At the HSE06 at r2SCAN's lattice level, Ti_{Si}-Mg_{Si} in beta-Si3N4 (No. 176) (C1 geometry, q = -2) shows an average distance between the defect Mg atom and 4 neighboring N atoms of 1.948 Å.